crystal	symmetry	system	theory	remark	N↑ − N↓ in the atom's Voronoi cell [electrons]	s-orbital spin population in the atom's PAW sphere [electrons]	p-orbital spin population in the atom's PAW sphere [electrons]	d contribution to the site's PAW-sphere spin magnetisation [electrons]
monoclinic HfO2	P21/c	Lu on Hf's site next to interstitial Cu, charge -1, spin 1/2, about C1 symmetry, nucleus: Hf with 7 O at 2.03 to 2.28 Å, 4.31 Å from the atom with the most spin	DFT-HSE06	this charge is never the stable one	0.018	0.001	0.001	0.018